Q: What does r2SCAN give for NaCl in Fm-3m (in tension along [100], other stresses relaxed)?
A: The true axial stress σ_t under 9.4% tensile strain is 2.86 GPa and the true axial stress σ_t under 10% tensile strain is 2.93 GPa.

Task: estimate the r2SCAN result for NiSi2 in No. 225 (fluorite-type structure, in tension along [100], other stresses relaxed).
Answer: true axial stress σ_t under 30% tensile strain 23.3 GPa, true axial stress σ_t under 32.5% tensile strain 24.3 GPa, true axial stress σ_t under 35% tensile strain 25.5 GPa and true axial stress σ_t under 37.5% tensile strain 26.6 GPa

Q: What does RPBE give for TiO2 in I41/amd (anatase structure, in tension along [100], other stresses relaxed) (remark: past the first instability in r2SCAN)?
A: The true axial stress σ_t under 5% tensile strain is 8.09 GPa, the true axial stress σ_t under 7.5% tensile strain is 11.3 GPa, the true axial stress σ_t under 10% tensile strain is 13.8 GPa, the true axial stress σ_t under 12.5% tensile strain is 15.7 GPa, the true axial stress σ_t under 15% tensile strain is 17.0 GPa and the true axial stress σ_t under 17.5% tensile strain is 17.6 GPa.

Task: estimate the RPBE result for ZrC in Fm-3m (in tension along [111], other stresses relaxed).
Answer: true axial stress σ_t under 15% tensile strain 48.1 GPa

Task: estimate the PBEsol result for CuI in No. 216 (in tension along [100], other stresses relaxed) (remark: past the first instability in r2SCAN).
Answer: true axial stress σ_t under 30% tensile strain 10.6 GPa, true axial stress σ_t under 32.5% tensile strain 11.4 GPa, true axial stress σ_t under 35% tensile strain 12.1 GPa, true axial stress σ_t under 37.5% tensile strain 12.8 GPa, true axial stress σ_t under 40% tensile strain 13.5 GPa and true axial stress σ_t under 42.5% tensile strain 14.0 GPa

Q: What does r2SCAN give for AlNi in No. 221 (in tension along [210], other stresses relaxed)?
A: The true axial stress σ_t under 15% tensile strain is 12.9 GPa, the true axial stress σ_t under 17.5% tensile strain is 14.4 GPa, the true axial stress σ_t under 20% tensile strain is 15.5 GPa, the true axial stress σ_t under 22.5% tensile strain is 17.7 GPa, the true axial stress σ_t under 25% tensile strain is 19.5 GPa and the true axial stress σ_t under 27.5% tensile strain is 21.6 GPa.

Q: What does r2SCAN give for an ordered alloy with Bi substituting for 1 of 16 Mo atoms in Mo in No. 229 (neutral Mo15Bi cell of symmetry Pm-3m, in tension along [100], other stresses relaxed)?
A: The true axial stress σ_t under 13.5% tensile strain is 22.2 GPa, the true axial stress σ_t under 15% tensile strain is 22.0 GPa and the true axial stress σ_t under 17.5% tensile strain is 20.5 GPa.

Task: estimate the r2SCAN result for MgF2 in P42/mnm (rutile-type structure, in tension along [100], other stresses relaxed).
Answer: true axial stress σ_t under 1% tensile strain 0.81 GPa, true axial stress σ_t under 2.5% tensile strain 2.04 GPa, true axial stress σ_t under 5% tensile strain 4.22 GPa, true axial stress σ_t under 7.5% tensile strain 6.44 GPa, true axial stress σ_t under 10% tensile strain 8.64 GPa and true axial stress σ_t under 12.5% tensile strain 10.7 GPa

Task: estimate the PBEsol result for Al3Ta in No. 139 (D022 structure, under a constant hydrostatic pressure of 8 GPa, in tension along [001], other stresses relaxed, stress and strain counted from the hydrostatic state) (remark: past the first instability in r2SCAN).
Answer: true axial stress σ_t under 17.5% tensile strain 36.1 GPa, true axial stress σ_t under 20% tensile strain 38.1 GPa, true axial stress σ_t under 22.5% tensile strain 39.4 GPa, true axial stress σ_t under 25% tensile strain 40.1 GPa, true axial stress σ_t under 27.5% tensile strain 40.3 GPa and true axial stress σ_t under 30% tensile strain 40.2 GPa

Task: estimate the PBEsol result for an ordered alloy with Mn substituting for 1 of 8 Ti atoms in TiN in No. 225 (neutral Ti7MnN8 cell of symmetry Fm-3m, in tension along [100], other stresses relaxed).
Answer: true axial stress σ_t under 1% tensile strain 3.75 GPa, true axial stress σ_t under 2.5% tensile strain 8.64 GPa, true axial stress σ_t under 5% tensile strain 16.4 GPa, true axial stress σ_t under 7.5% tensile strain 22.6 GPa, true axial stress σ_t under 10% tensile strain 26.7 GPa and true axial stress σ_t under 12.5% tensile strain 29.0 GPa

Task: estimate the PBEsol result for CdTe in No. 216 (in uniaxial strain normal to (100), lateral lattice held) (remark: past the first instability in r2SCAN).
Answer: true axial stress σ_t under 27% tensile strain 9.62 GPa, true axial stress σ_t under 30% tensile strain 10.2 GPa, true axial stress σ_t under 33% tensile strain 10.6 GPa, true axial stress σ_t under 36% tensile strain 11.0 GPa, true axial stress σ_t under 39% tensile strain 11.2 GPa and true axial stress σ_t under 42% tensile strain 11.4 GPa

Task: estimate the RPBE result for Co in No. 194 (in uniaxial strain normal to (0001), lateral lattice held).
Answer: true axial stress σ_t under 1.2% tensile strain 4.23 GPa, true axial stress σ_t under 3% tensile strain 9.79 GPa, true axial stress σ_t under 6% tensile strain 17.2 GPa and true axial stress σ_t under 9% tensile strain 22.9 GPa